Computed values

TmAgSi [P-62m], (11-21) slab, top layer 2 Si, then 2 Tm and, on the other side, top layer AgSi, then Tm by r2SCAN -> γ_avg 1.35 J/m², half the trace of the mean surface stress tensor (tensile positive) 1.0 N/m